Simulation summary

| formula | case | method | remark | result |
|---|---|---|---|---|
| one Ne atom on free-standing monolayer 1H-MoS2 with one S vacancy in the upper face | - | HSE06-D3(BJ) on r2SCAN+rVV10 geometries | r2SCAN+rVV10 missed its lab check on the few such cases measured | adsorption energy (in its physisorption well on the upper side, negative if bound) -0.064 eV |
| AlMe2Cl adsorbed on fluorinated wurtzite ZnO(0001), with 5.6 bridging F per nm² | intact molecule, surface coverage 0.92 nm^-2 | ωB97M-V//r2SCAN+rVV10 | not checked against measurements; the slab has an unscreened polarization field; at best metastable, as a reacted form is lower in r2SCAN+rVV10; a bond of the surface opens | adsorption energy relative to ½ [AlMe2Cl]2 -1.80 eV |
| one H2 molecule on free-standing graphene with a six-atom hole (one ring) whose 6 rim atoms are replaced by N | - | rev-vdW-DF2 on r2SCAN+rVV10 geometries | r2SCAN+rVV10 missed its lab check on the few such cases measured; the molecule can also react with the sheet | adsorption energy at the physisorption minimum (negative for binding) -0.093 eV |
| BH₃ on an otherwise clean Co(0001) surface | intact molecule, surface coverage 1.19 nm^-2 | r2SCAN+rVV10 | this method missed its lab check | ΔE_ads relative to ½ B₂H₆(g) -1.34 eV |
| one Ar atom on free-standing monolayer 1H-MoS2 with two neighbouring S vacancies in the upper face | - | rev-vdW-DF2 on r2SCAN+rVV10 geometries | r2SCAN+rVV10 missed its lab check on the few such cases measured | adsorption energy (in its physisorption well on the upper side, negative if bound) -0.127 eV |
| clean Si(001)-2×1 | reaction P2(g) → P2* (adsorption of a growth species), 2.36 nm² cell | rev-vdW-DF2//r2SCAN+rVV10 | not checked against measurements | E_ads (negative for exothermic adsorption) -3.37 eV |
| AlCl₃ on an otherwise clean Pt(111) surface | intact molecule, surface coverage 0.94 nm^-2 | r2SCAN+rVV10 | this method missed its lab check | ΔE_ads relative to ½ Al₂Cl₆(g) -1.40 eV |
| one H2 molecule on free-standing monolayer 1H-MoS2 with one Mo vacancy | - | RPBE-D3(0) on r2SCAN+rVV10 geometries | r2SCAN+rVV10 missed its lab check on the few such cases measured; the molecule can also react with the sheet | adsorption energy at the physisorption minimum (negative for binding) -0.056 eV |
| clean AlN(0001) surface with aluminum adatoms in a (2×2) arrangement | reaction GaCH3(g) → GaCH3* (adsorption of a growth species), 1.00 nm² surface cell | HSE06-D3(BJ)//r2SCAN+rVV10 | not checked against measurements; includes a rearrangement of the surface | E_ads (negative for exothermic adsorption) -3.02 eV |
| H/GaN(0001) | reaction GaCH3(g) → GaCH3* (adsorption of a growth species), H-covered to 0.75 monolayer, 1.05 nm² periodic surface cell | rev-vdW-DF2//r2SCAN+rVV10 | not checked against measurements | E_ads (negative for exothermic adsorption) -2.09 eV |
| atomic H on the Al-terminated Al3Ti(110) surface | 1.4 H atoms/nm², most stable site | rev-vdW-DF2 | this method missed its lab check on pure metals | adsorption energy of H relative to ½ H₂(g) (negative = exothermic) -0.16 eV |
| individual CO₂ molecule on an unsupported, one-atom-thick h-BN membrane perforated by removing one six-atom ring, with each of the 6 rim atoms bonded to one hydrogen atom | - | rev-vdW-DF2 on r2SCAN+rVV10 geometries | r2SCAN+rVV10 missed its lab check on the few such cases measured; the molecule can also react with the sheet | adsorption energy at the physisorption minimum (negative for binding) -0.165 eV |